Relaxed structures from a DFT study of the reaction O-GaCl2* + H2O → O-GaCl(OH)* + HCl (co-reactant's ligand exchange; following O-H* + GaCl3 → O-GaCl2* + HCl; the grafted Ga is bonded to one O and two OH of the surface) on hydroxylated β-Ga2O3(010), with 5.8 terminal OH and 5.8 bridging OH per nm²

They can include metastable forms and reference structures, such as a clean host or a free molecule. Learned potentials proposed many of the starting structures, and made any amorphous part.

A slab (Cl2Ga49H33O89), relaxed in r2SCAN+rVV10 with the first 64 atoms held:
173
Lattice="11.595 0 0 -2.9132 11.8541 0 0 0 27.5" pbc="T T F"
H 0.086 2.013 6
H 5.876 2.017 6.003
H 3.481 5.823 6.08
H 9.279 5.826 6.08
H 0.776 6.104 6.14
H 6.575 6.106 6.142
H 3.143 9.469 6.338
H 8.938 9.467 6.337
O 2.661 6.245 6.366
O 8.458 6.245 6.366
O -0.102 5.953 6.536
O 5.697 5.956 6.538
O 2.764 10.25 6.752
O 8.56 10.249 6.75
O -0.211 1.915 6.909
O 5.583 1.913 6.912
H -0.789 7.461 7.334
H 5.008 7.463 7.335
H 4.661 0.448 7.402
H 10.461 0.448 7.402
H -1.98 11.414 7.382
H 3.818 11.414 7.382
H 4.384 3.201 7.571
H 10.173 3.206 7.567
Ga 0.117 4.928 8.009
Ga 5.914 4.929 8.009
Ga 2.827 6.977 7.999
Ga 8.624 6.977 8
O 1.466 0.061 8.066
O 7.262 0.062 8.067
O -1.32 7.886 8.054
O 4.476 7.888 8.054
O 1.3 11.826 8.138
O 7.098 11.827 8.137
O 1.547 3.789 8.156
O 7.344 3.789 8.156
O 4.306 3.982 8.152
O 10.102 3.982 8.155
O 1.374 8.075 8.206
O 7.172 8.075 8.206
Ga 1.709 9.922 8.244
Ga 7.506 9.922 8.244
Ga 1.116 1.959 8.26
Ga 6.912 1.959 8.261
Ga 2.921 4.041 9.534
Ga 8.717 4.042 9.535
Ga 4.236 1.048 9.644
Ga 10.034 1.049 9.644
O 2.686 2.036 9.598
O 8.483 2.036 9.598
O 0.06 5.902 9.586
O 5.857 5.903 9.587
O 2.857 5.961 9.554
O 8.654 5.961 9.554
Ga -0.03 7.827 9.558
Ga 5.768 7.827 9.558
O 0.17 9.834 9.603
O 5.967 9.835 9.604
Ga -1.381 10.825 9.586
Ga 4.416 10.825 9.586
O 2.834 9.941 9.747
O 8.632 9.941 9.747
O 0.026 1.931 9.768
O 5.823 1.93 9.769
O 4.148 3.985 11.047
O -1.284 7.882 11.043
O 7.336 3.849 11.135
O 1.538 3.854 11.128
O 9.939 3.975 11.064
Ga -0.047 4.836 11.068
Ga 5.763 4.847 11.081
Ga 2.902 7.002 11.07
Ga 8.7 7.01 11.063
O 4.508 7.882 11.052
O 1.334 8.013 11.139
O 7.128 8.011 11.137
O 4.277 0.05 11.191
O 10.073 0.045 11.185
Ga 1.327 1.869 11.219
Ga 7.124 1.875 11.219
Ga 1.552 9.996 11.212
Ga 7.347 9.989 11.212
O -1.401 11.814 11.155
O 4.395 11.815 11.156
Ga 2.964 4.051 12.547
O 2.764 2.059 12.649
Ga 8.77 4.047 12.595
O 0.047 5.891 12.577
O 5.834 5.893 12.594
O 2.83 5.978 12.598
O 8.617 5.966 12.572
Ga -0.1 7.812 12.561
Ga 5.676 7.809 12.575
O 0.104 9.805 12.649
O 5.897 9.793 12.643
Ga 4.347 1.074 12.732
Ga 10.148 1.068 12.722
O 0.16 1.936 12.735
O 5.968 1.923 12.746
O 8.57 2.057 12.655
O 2.716 9.931 12.743
O 8.515 9.936 12.739
Ga -1.47 10.81 12.709
Ga 4.329 10.806 12.705
O 4.243 3.99 13.99
O -1.379 7.847 14.012
O 10.013 4.047 14.078
Ga 0.024 4.869 14.089
Ga 5.848 4.856 14.121
Ga 2.851 6.995 14.136
Ga 8.637 6.956 14.106
O 4.434 7.866 14.098
O 7.089 7.951 14.14
O 10.077 0.036 14.241
Ga 7.23 1.887 14.24
O 1.588 3.892 14.162
O 7.422 3.911 14.166
O 1.263 7.946 14.17
Ga 1.451 9.972 14.225
Ga 7.257 9.979 14.225
O 4.285 0.05 14.263
Ga 1.397 1.892 14.255
O -1.432 11.831 14.255
O 4.368 11.811 14.259
Ga 3.159 3.998 15.479
Ga 5.706 7.795 15.519
Ga -0.291 7.882 15.529
O 0.026 1.971 15.649
O 5.834 2.027 15.622
O 8.583 2.138 15.617
O 2.789 2.163 15.624
Ga 8.88 4.024 15.642
O 0.153 5.943 15.643
O 5.673 5.869 15.604
O 0.058 9.721 15.581
O 5.862 9.694 15.568
O 2.738 5.901 15.666
O 8.635 5.966 15.666
O 2.757 9.838 15.717
O 8.561 9.894 15.729
Ga 10.016 1.027 15.808
Ga 4.24 1.058 15.822
Ga -1.394 10.822 15.812
Ga 4.401 10.757 15.782
H 1.78 5.948 15.912
H -0.085 2.783 16.186
H -0.378 5.428 16.326
H 6.196 2.412 16.436
H 9.146 6.466 16.364
H 2.233 10.209 16.459
H 8.022 10.278 16.461
O 10.389 4.089 16.823
O -1.307 7.533 17.03
O 4.205 4.112 17.063
O 4.496 0.053 17.3
O 7.348 11.845 17.268
O 5.715 7.47 17.359
O 4.458 11.483 17.448
O -1.194 11.563 17.434
Ga 5.492 5.558 17.475
H -1.654 8.305 17.487
H 0.904 0.128 17.736
Cl 7.31 4.137 17.699
H 0.714 11.744 17.71
H 6.514 11.719 17.742
H 3.586 11.831 17.693
H 10.139 4.123 17.752
H 3.802 3.817 17.888
H 5.551 8.163 18.059
H 4.896 10.198 18.56
O 5.302 9.435 19.032
Cl 4.78 5.608 19.571
H 4.729 9.225 19.775

A slab (Cl2Ga49H33O89), relaxed in r2SCAN+rVV10 with the first 64 atoms held:
173
Lattice="11.595 0 0 -2.9132 11.8541 0 0 0 27.5" pbc="T T F"
H 0.086 2.013 6
H 5.876 2.017 6.003
H 3.481 5.823 6.08
H 9.279 5.826 6.08
H 0.776 6.104 6.14
H 6.575 6.106 6.142
H 3.143 9.469 6.338
H 8.938 9.467 6.337
O 2.661 6.245 6.366
O 8.458 6.245 6.366
O -0.102 5.953 6.536
O 5.697 5.956 6.538
O 2.764 10.25 6.752
O 8.56 10.249 6.75
O -0.211 1.915 6.909
O 5.583 1.913 6.912
H -0.789 7.461 7.334
H 5.008 7.463 7.335
H 4.661 0.448 7.402
H 10.461 0.448 7.402
H -1.98 11.414 7.382
H 3.818 11.414 7.382
H 4.384 3.201 7.571
H 10.173 3.206 7.567
Ga 0.117 4.928 8.009
Ga 5.914 4.929 8.009
Ga 2.827 6.977 7.999
Ga 8.624 6.977 8
O 1.466 0.061 8.066
O 7.262 0.062 8.067
O -1.32 7.886 8.054
O 4.476 7.888 8.054
O 1.3 11.826 8.138
O 7.098 11.827 8.137
O 1.547 3.789 8.156
O 7.344 3.789 8.156
O 4.306 3.982 8.152
O 10.102 3.982 8.155
O 1.374 8.075 8.206
O 7.172 8.075 8.206
Ga 1.709 9.922 8.244
Ga 7.506 9.922 8.244
Ga 1.116 1.959 8.26
Ga 6.912 1.959 8.261
Ga 2.921 4.041 9.534
Ga 8.717 4.042 9.535
Ga 4.236 1.048 9.644
Ga 10.034 1.049 9.644
O 2.686 2.036 9.598
O 8.483 2.036 9.598
O 0.06 5.902 9.586
O 5.857 5.903 9.587
O 2.857 5.961 9.554
O 8.654 5.961 9.554
Ga -0.03 7.827 9.558
Ga 5.768 7.827 9.558
O 0.17 9.834 9.603
O 5.967 9.835 9.604
Ga -1.381 10.825 9.586
Ga 4.416 10.825 9.586
O 2.834 9.941 9.747
O 8.632 9.941 9.747
O 0.026 1.931 9.768
O 5.823 1.93 9.769
O -1.286 7.886 11.042
O 1.54 3.857 11.132
O 7.335 3.853 11.137
O 4.144 3.993 11.061
O 9.938 3.978 11.066
Ga -0.044 4.835 11.07
Ga 5.76 4.852 11.09
Ga 2.903 6.998 11.073
Ga 8.701 7.011 11.06
O 4.51 7.877 11.052
O 1.335 8.009 11.134
O 7.125 8.006 11.137
O -1.4 11.817 11.146
O 4.282 0.047 11.188
O 10.069 0.047 11.185
Ga 1.332 1.876 11.21
Ga 7.118 1.878 11.222
Ga 1.559 9.992 11.213
Ga 7.339 9.988 11.206
O 4.394 11.82 11.155
O 2.769 2.054 12.629
Ga 2.972 4.058 12.582
Ga 8.762 4.052 12.594
O 0.041 5.895 12.579
O 5.824 5.882 12.617
O 2.824 5.987 12.607
O 8.617 5.965 12.57
Ga -0.095 7.811 12.557
Ga 5.675 7.804 12.577
O 0.114 9.793 12.64
O 5.898 9.799 12.638
Ga 4.355 1.073 12.727
Ga 10.144 1.066 12.723
O 0.155 1.939 12.728
O 8.57 2.066 12.663
O 2.726 9.921 12.74
O 8.507 9.939 12.729
Ga -1.465 10.783 12.675
Ga 4.329 10.81 12.706
O 5.968 1.939 12.752
O -1.39 7.868 14.001
O 1.576 3.883 14.149
O 4.18 4.006 14.07
O 10.026 4.041 14.076
Ga 5.798 4.836 14.149
Ga 0.035 4.873 14.093
Ga 2.859 6.999 14.145
Ga 8.631 6.963 14.097
O 4.435 7.886 14.096
O 7.091 7.964 14.128
O 4.314 0.032 14.244
Ga 1.422 1.864 14.196
Ga 7.254 1.896 14.248
O 7.406 3.918 14.192
O 1.267 7.959 14.181
Ga 1.468 9.967 14.231
Ga 7.252 9.999 14.212
O -1.408 11.801 14.204
O 10.086 0.062 14.259
O 4.39 11.823 14.251
Ga 5.721 7.822 15.507
Ga -0.306 7.898 15.519
O 5.886 1.965 15.637
O 2.797 2.088 15.552
O 8.63 2.177 15.635
Ga 3.012 3.966 15.581
Ga 8.924 4.044 15.629
O 5.661 5.914 15.606
O 0.122 5.975 15.626
O 0.054 9.734 15.602
O 5.867 9.706 15.56
O 0.135 1.935 15.706
O 2.761 5.936 15.688
O 8.604 5.968 15.656
O 2.768 9.869 15.735
O 8.557 9.892 15.729
Ga 4.266 1.046 15.798
Ga 10.066 1.07 15.834
Ga -1.404 10.832 15.774
Ga 4.415 10.79 15.796
H 1.822 6.009 15.963
H -0.442 5.497 16.309
H 0.702 1.622 16.439
H 6.166 2.447 16.429
H 9.117 6.471 16.351
H 8.005 10.302 16.437
H 2.242 10.247 16.474
O 10.313 4.221 16.937
O 4.328 3.96 16.975
O -1.342 7.542 17.015
H 0.574 3.873 17.135
O 1.549 3.961 17.246
O 4.455 0.044 17.29
O -1.379 11.803 17.305
O 7.338 11.846 17.28
Ga 5.411 5.553 17.432
O 5.854 7.495 17.38
H -1.75 8.311 17.424
O 4.589 11.527 17.427
H -2.239 11.747 17.748
H 6.455 11.712 17.673
H 0.679 11.774 17.712
H 6.671 0.029 17.763
H 3.953 3.632 17.802
H 9.921 4.445 17.788
Cl 7.236 4.307 17.91
H 1.704 4.635 17.921
H 5.531 8.101 18.054
Cl 4.135 5.848 19.235

A slab (ClGa49H32O89), relaxed in r2SCAN+rVV10 with the first 64 atoms held:
171
Lattice="11.595 0 0 -2.9132 11.8541 0 0 0 27.5" pbc="T T F"
H 0.086 2.013 6
H 5.876 2.017 6.003
H 3.481 5.823 6.08
H 9.279 5.826 6.08
H 0.776 6.104 6.14
H 6.575 6.106 6.142
H 3.143 9.469 6.338
H 8.938 9.467 6.337
O 2.661 6.245 6.366
O 8.458 6.245 6.366
O -0.102 5.953 6.536
O 5.697 5.956 6.538
O 2.764 10.25 6.752
O 8.56 10.249 6.75
O -0.211 1.915 6.909
O 5.583 1.913 6.912
H -0.789 7.461 7.334
H 5.008 7.463 7.335
H 4.661 0.448 7.402
H 10.461 0.448 7.402
H -1.98 11.414 7.382
H 3.818 11.414 7.382
H 4.384 3.201 7.571
H 10.173 3.206 7.567
Ga 0.117 4.928 8.009
Ga 5.914 4.929 8.009
Ga 2.827 6.977 7.999
Ga 8.624 6.977 8
O 1.466 0.061 8.066
O 7.262 0.062 8.067
O -1.32 7.886 8.054
O 4.476 7.888 8.054
O 1.3 11.826 8.138
O 7.098 11.827 8.137
O 1.547 3.789 8.156
O 7.344 3.789 8.156
O 4.306 3.982 8.152
O 10.102 3.982 8.155
O 1.374 8.075 8.206
O 7.172 8.075 8.206
Ga 1.709 9.922 8.244
Ga 7.506 9.922 8.244
Ga 1.116 1.959 8.26
Ga 6.912 1.959 8.261
Ga 2.921 4.041 9.534
Ga 8.717 4.042 9.535
Ga 4.236 1.048 9.644
Ga 10.034 1.049 9.644
O 2.686 2.036 9.598
O 8.483 2.036 9.598
O 0.06 5.902 9.586
O 5.857 5.903 9.587
O 2.857 5.961 9.554
O 8.654 5.961 9.554
Ga -0.03 7.827 9.558
Ga 5.768 7.827 9.558
O 0.17 9.834 9.603
O 5.967 9.835 9.604
Ga -1.381 10.825 9.586
Ga 4.416 10.825 9.586
O 2.834 9.941 9.747
O 8.632 9.941 9.747
O 0.026 1.931 9.768
O 5.823 1.93 9.769
O 4.143 3.979 11.047
O -1.283 7.879 11.045
O 4.504 7.891 11.049
O 7.339 3.846 11.131
O 1.535 3.853 11.129
O 9.939 3.979 11.07
Ga -0.048 4.84 11.074
Ga 5.762 4.831 11.062
Ga 2.903 7.005 11.068
Ga 8.699 7.007 11.065
O 1.333 8.013 11.142
O 7.13 8.014 11.133
O 10.078 0.043 11.184
O 4.276 0.05 11.192
Ga 1.324 1.869 11.223
Ga 7.13 1.873 11.216
Ga 1.553 9.996 11.215
Ga 7.353 9.989 11.214
O -1.401 11.815 11.157
O 4.398 11.812 11.155
Ga 2.953 4.052 12.548
Ga 8.779 4.043 12.612
O 0.046 5.888 12.589
O 5.831 5.899 12.557
O 2.826 5.978 12.594
O 8.617 5.967 12.576
Ga -0.1 7.811 12.563
Ga 5.679 7.813 12.566
O 5.899 9.79 12.645
Ga 4.35 1.077 12.732
Ga 10.153 1.059 12.726
O 0.16 1.94 12.744
O 5.974 1.918 12.74
O 8.578 2.049 12.65
O 2.765 2.06 12.657
O 0.107 9.805 12.655
O 2.717 9.928 12.746
O 8.522 9.94 12.743
Ga -1.464 10.817 12.715
Ga 4.331 10.802 12.704
O 4.24 4.003 13.983
O -1.371 7.85 14.018
O 7.421 3.903 14.135
O 9.985 4.068 14.12
Ga 5.856 4.843 14.055
Ga 0.008 4.858 14.102
Ga 2.85 6.984 14.135
Ga 8.644 6.957 14.108
O 4.435 7.849 14.097
O 7.095 7.956 14.128
O 10.082 0.027 14.245
Ga 7.246 1.869 14.232
O 1.586 3.894 14.167
O 1.271 7.945 14.183
Ga 1.463 9.977 14.234
Ga 7.263 9.972 14.232
O 4.287 0.055 14.266
Ga 1.402 1.906 14.267
O -1.423 11.844 14.261
O 4.377 11.795 14.259
Ga 3.189 4.01 15.493
O 5.736 5.866 15.538
Ga 5.71 7.78 15.507
Ga -0.273 7.882 15.528
O 5.836 2.042 15.591
O 8.588 2.13 15.603
O 0.064 9.726 15.584
O 5.865 9.661 15.589
O 0.03 1.977 15.665
O 2.808 2.186 15.651
Ga 8.793 4.038 15.695
O 0.155 5.934 15.656
O 2.742 5.891 15.673
O 8.63 6.014 15.69
O 2.765 9.852 15.732
O 8.562 9.906 15.744
Ga 10.016 1.029 15.809
Ga 4.259 1.063 15.825
Ga -1.387 10.826 15.812
Ga 4.418 10.76 15.805
H 1.782 5.93 15.913
H -0.101 2.795 16.186
H 6.202 2.526 16.348
H -0.392 5.433 16.333
H 9.177 6.508 16.364
H 2.243 10.232 16.471
H 8.023 10.332 16.458
O 10.33 4.098 16.855
O -1.275 7.55 17.046
O 7.277 4.121 17.063
O 4.288 4.17 17.07
O 4.499 0.07 17.311
Ga 5.817 5.368 17.344
O 7.325 11.827 17.261
O 5.722 7.343 17.365
O -1.187 11.576 17.432
O 4.549 11.55 17.416
H -1.619 8.336 17.48
H 0.917 0.158 17.724
H 6.454 11.682 17.671
H 0.71 11.755 17.703
H 3.682 11.829 17.739
H 10.149 4.166 17.797
H 4.012 3.712 17.871
H 7.501 3.716 17.909
H 5.746 7.925 18.129
Cl 5.826 5.157 19.546
